Crystal & Space group & Case & Theory & Remark & Result \\
\hline
scandium(III) selenide & P-3m1, trigonal & ultrathin sheet, 3-layer & HSE06+D3 & - & ⟨d_NN⟩ 2.646 Å; thickness d from the bottommost to the topmost atom 25.54 Å; mean layer spacing 9.655 Å \\
Cu2USr2S5 (010) & C2/m, monoclinic & 7.8 Å slab & DFT (PBEsol) & - & ⟨d_NN⟩ 2.419 Å; film thickness measured between the outermost atomic centers 6.950 Å; shortest interatomic contact 2.187 Å \\
Zn3Mg2S4Se (010) & Imm2, orthorhombic & 7.8 Å slab & HSE06 hybrid DFT & - & ⟨d_NN⟩ 2.341 Å; film thickness measured between the outermost atomic centers 6.451 Å; shortest interatomic contact 2.283 Å \\
CaO3 & Aea2 & (010) surface, 9.1 Å film & HSE06 hybrid DFT & - & ⟨d_NN⟩ 1.660 Å; film thickness measured between the outermost atomic centers 7.610 Å; shortest interatomic contact 1.424 Å \\
RbKS & Pnma & (010) surface, 9.9 Å film & HSE06 hybrid DFT & - & ⟨d_NN⟩ 3.113 Å; film thickness measured between the outermost atomic centers 8.137 Å; shortest interatomic contact 3.018 Å \\
Li4IrO4 & I4/m & (101) surface, 9.8 Å film & HSE06 hybrid DFT & not the ground state & ⟨d_NN⟩ 1.888 Å; film thickness measured between the outermost atomic centers 8.197 Å; shortest interatomic contact 1.857 Å \\
AgW7 (010) & Cmmm, orthorhombic & 8.9 Å slab & r2SCAN meta-GGA & - & ⟨d_NN⟩ 2.669 Å; film thickness measured between the outermost atomic centers 6.981 Å; shortest interatomic contact 2.561 Å \\
SrMg2CrN4 & Pmn21 & (010) surface, 11.2 Å film & HSE06 hybrid DFT & - & ⟨d_NN⟩ 1.886 Å; film thickness measured between the outermost atomic centers 9.022 Å; shortest interatomic contact 1.664 Å \\